r2SCAN+rVV10 run on trigonal WMoTeSe2S (space group P3m1, No. 156) finished: density of states at the Fermi level with spin-orbit coupling = 0.08 per eV per atom
r2SCAN+rVV10 run on Pd2GaTe3 (space group P-3m1) finished: density of states at the Fermi level with spin-orbit coupling = 0.32 per eV per atom
r2SCAN+rVV10 run on TaSe2 (space group P63mc) finished: density of states at the Fermi level with spin-orbit coupling = 0.56 per eV per atom
r2SCAN+rVV10 run on Pt2Bi3Te (space group P-3m1) finished: density of states at the Fermi level with spin-orbit coupling = 0.42 per eV per atom
r2SCAN meta-GGA run on orthorhombic Y-Ir-Sn compound Y2IrSn4 (space group Amm2, No. 38) finished: density of states at the Fermi level with spin-orbit coupling = 0.45 per eV per atom
r2SCAN meta-GGA run on tetragonal barium cobalt americium sulfide BaCoAm2S5 (space group I4/mcm, No. 140) finished: density of states at the Fermi level with spin-orbit coupling = 0.89 per eV per atom
r2SCAN meta-GGA run on monoclinic Fe-Co-Pt compound FeCo2Pt8 (space group C2/m, No. 12) finished: density of states at the Fermi level with spin-orbit coupling = 0.79 per eV per atom, E_coh with spin-orbit coupling = 5.15 eV atom⁻¹
r2SCAN meta-GGA run on tetragonal Hf-Nb-Zn compound HfNbZn6 (space group P4/mmm, No. 123) finished: density of states at the Fermi level with spin-orbit coupling = 0.44 per eV per atom, E_coh with spin-orbit coupling = 2.86 eV atom⁻¹
r2SCAN meta-GGA run on tetragonal Hf-Ti-Mo-Au compound HfTiMoAu (space group P4mm, No. 99) finished: density of states at the Fermi level with spin-orbit coupling = 0.77 per eV per atom
r2SCAN meta-GGA run on rhombohedral Hf-Nb-Zn compound Hf3NbZn8 (space group R3m, No. 160) finished: density of states at the Fermi level with spin-orbit coupling = 0.49 per eV per atom, E_coh with spin-orbit coupling = 3.28 eV atom⁻¹
r2SCAN meta-GGA run on tetragonal Ba-Ru-Sn compound BaRuSn4 (space group I4/mcm, No. 140) finished: density of states at the Fermi level with spin-orbit coupling = 0.22 per eV per atom
r2SCAN meta-GGA run on orthorhombic Ti-Sn compound Ti6Sn5 (space group Immm, No. 71) finished: density of states at the Fermi level with spin-orbit coupling = 0.67 per eV per atom
r2SCAN meta-GGA run on Sc5RuPt4 (space group P4/mmm) finished: density of states at the Fermi level with spin-orbit coupling = 0.48 per eV per atom, E_coh with spin-orbit coupling = 5.84 eV atom⁻¹
r2SCAN meta-GGA run on orthorhombic Sc-Ru-Sn compound ScRu2Sn2 (space group Pmmn, No. 59) finished: density of states at the Fermi level with spin-orbit coupling = 0.57 per eV per atom
r2SCAN meta-GGA run on orthorhombic Y-Pd-Au compound Y2Pd5Au (space group Pbam, No. 55) finished: density of states at the Fermi level with spin-orbit coupling = 0.18 per eV per atom
r2SCAN+rVV10 run on monoclinic potassium neptunium plutonium sulfide K2Np2PuS6 (space group C2/m, No. 12) finished: density of states at the Fermi level with spin-orbit coupling = 0.62 per eV per atom
r2SCAN meta-GGA run on tetragonal gold zinc antimonide Au3ZnSb2 (space group I4/mmm, No. 139) finished: density of states at the Fermi level with spin-orbit coupling = 0.40 per eV per atom
r2SCAN meta-GGA run on Mn2PuSe4 (space group Cmcm) finished: density of states at the Fermi level with spin-orbit coupling = 0.50 per eV per atom
r2SCAN meta-GGA run on rhombohedral palladium titanium telluride PdTi3Te6 (space group R-3, No. 148) finished: density of states at the Fermi level with spin-orbit coupling = 0.50 per eV per atom
r2SCAN meta-GGA run on orthorhombic Hf-Pd compound HfPd2 (space group Cmcm, No. 63) finished: density of states at the Fermi level with spin-orbit coupling = 0.40 per eV per atom
r2SCAN+rVV10 run on hexagonal Y2AsTe (space group P6_3/mmc, No. 194) finished: density of states at the Fermi level with spin-orbit coupling = 0.44 per eV per atom
r2SCAN meta-GGA run on hexagonal hafnium copper germanide Hf3Cu4Ge2 (space group P-62m, No. 189) finished: density of states at the Fermi level with spin-orbit coupling = 0.32 per eV per atom
r2SCAN meta-GGA run on rhombohedral Zr-Ta-Mo compound Zr2TaMo3 (space group R-3m, No. 166) finished: density of states at the Fermi level with spin-orbit coupling = 0.61 per eV per atom
r2SCAN meta-GGA run on orthorhombic Nb-W-Mo compound Nb3WMo2 (space group Imma, No. 74) finished: density of states at the Fermi level with spin-orbit coupling = 0.55 per eV per atom
r2SCAN meta-GGA run on tetragonal Ru-Pt-Zn compound RuPt6Zn (space group P4/mmm, No. 123) finished: density of states at the Fermi level with spin-orbit coupling = 0.83 per eV per atom, E_coh with spin-orbit coupling = 4.97 eV atom⁻¹
r2SCAN meta-GGA run on orthorhombic lanthanum nickel platinum boride LaNi2PtB (space group Imma, No. 74) finished: density of states at the Fermi level with spin-orbit coupling = 0.50 per eV per atom, E_coh with spin-orbit coupling = 5.53 eV atom⁻¹
r2SCAN meta-GGA run on trigonal calcium palladium tin phosphide Ca3Pd4Sn2P2 (space group P-3m1, No. 164) finished: density of states at the Fermi level with spin-orbit coupling = 0.23 per eV per atom
r2SCAN+rVV10 run on tetragonal barium indium iodide Ba5InI4 (space group I4/m, No. 87) finished: density of states at the Fermi level with spin-orbit coupling = 0.33 per eV per atom
r2SCAN meta-GGA run on hexagonal hafnium manganese carbide HfMnC (space group P-62m, No. 189) finished: density of states at the Fermi level with spin-orbit coupling = 0.34 per eV per atom, E_coh with spin-orbit coupling = 5.88 eV atom⁻¹
r2SCAN meta-GGA run on Pt5Ag2Zn (space group I4/mmm) finished: density of states at the Fermi level with spin-orbit coupling = 0.75 per eV per atom
r2SCAN meta-GGA run on orthorhombic Sc-Bi compound Sc5Bi3 (space group Pnma, No. 62) finished: density of states at the Fermi level with spin-orbit coupling = 0.72 per eV per atom
r2SCAN+rVV10 run on orthorhombic Ba-Pd-Bi compound Ba2PdBi3 (space group Pmm2, No. 25) finished: density of states at the Fermi level with spin-orbit coupling = 0.38 per eV per atom